DFT results

According to DFT (r2SCAN), the (10-10) surface plane of trigonal PdPtIn2 intermetallic (P-3m1) has a surface energy σ of 0.9 J/m2. At the DFT (r2SCAN) level, the (110) surface plane of triclinic Zn16(O2)2(OH)15F13 (P1) shows a surface energy σ of 0.5 J/m2. At the r2SCAN+U level, the (011) surface of Cu2ScO4 (C2/c) shows a surface energy σ of 1.5 J/m2. According to DFT-PBEsol, the (11-22) surface plane of hexagonal calcium yttrium germanide Ca2Y3Ge3 (P63/mcm) has a surface energy σ of 1.0 J/m2. According to DFT (r2SCAN), the (110) surface plane of cubic molybdenum arsenide Mo3As (Pm-3n) has a surface energy σ of 1.8 J/m2. According to DFT (r2SCAN), the (0001) surface plane of trigonal Sc5Pd4Pt5ZnSn4 (P3m1) has a surface energy σ of 1.3 J/m2. At the DFT (r2SCAN) level, the (110) surface plane of full-Heusler Fe2TiGe (spin-restricted) shows a surface energy σ of 2.7 J/m2. At the DFT (r2SCAN) level, the (001) surface plane of tetragonal GaZr2SiTe2 (P-4m2) shows a surface energy σ of 0.1 J/m2. At the DFT (r2SCAN) level, the (100) surface of Nd3NS3 (Pnma) shows a surface energy σ of 0.5 J/m2. At the DFT (r2SCAN) level, the (01-13) surface of Li3LaAs2 (P-3m1) shows a surface energy σ of 0.7 J/m2. According to DFT (r2SCAN), the (11-1) surface of Ce2ZrO6 (C2/c) has a surface energy σ of 1.1 J/m2. According to r2SCAN+rVV10, the (10-10) surface plane of aluminium nitride has a surface energy σ of 2.6 J/m2. According to DFT (r2SCAN), the (100) surface plane of tetragonal Ta2Os5GeB2 (P4/mbm) has a surface energy σ of 3.0 J/m2. According to DFT (r2SCAN), the (110) surface plane of cubic FeNiAl2 intermetallic (Fm-3m) has a surface energy σ of 2.0 J/m2. At the DFT (r2SCAN) level, the (110) surface plane of cubic Cd3GeTe4 (P-43m) shows a surface energy σ of 0.2 J/m2. According to DFT (r2SCAN), the (021) surface plane of orthorhombic calcium gold hydride CaAuH (Cmcm) has a surface energy σ of 0.6 J/m2.